Computed values

WAsOF7 (P1) was studied in r2SCAN+D4, where its calculated lowest direct bandgap equals 4.74 eV. Ca1 Li2 Te2 (P-3m1) was studied in HSE06, where its calculated lowest direct bandgap equals 3.92 eV. Li1 Na5 O6 (P-6m2) was studied in HSE06, where its calculated lowest direct bandgap equals 3.75 eV. Within HSE06, Al2 La1 Lu1 O6 (R3) is found to have a calculated lowest direct bandgap of 6.78 eV. AgAlO2 (Pna21) was studied in r2SCANh, where its calculated lowest direct bandgap equals 2.35 eV, its density ρ equals 5.47 g/cc and its formation energy with respect to competing phases equals 66 meV atom⁻¹. Ba3 F4 Se1 (R-3m) was studied in r2SCANh, where its calculated lowest direct bandgap equals 4.13 eV, its density ρ equals 4.95 g/cc and its formation energy with respect to competing phases equals 24 meV atom⁻¹. KOH·2H2O (Pmm2) was studied in HSE06, where its calculated lowest direct bandgap equals 6.21 eV. Within HSE06, Li2GaAlSe4 (I-4) is found to have a calculated lowest direct bandgap of 3.58 eV, a density ρ of 3.77 g/cc and a formation energy with respect to competing phases of 0 meV atom⁻¹.